DFT results

Q: What does r2SCAN+rVV10 give for α-SrSiO3 (C2/c)?
A: The energy of formation is -3.3 eV/atom.
Measurements on it find a formation enthalpy of -371.2 kcal/mol (single crystal, 298 K).

Q: What does r2SCAN+rVV10 give for Sc7Ge2Te2 (Imm2)?
A: The calculated band gap is 0.0 eV.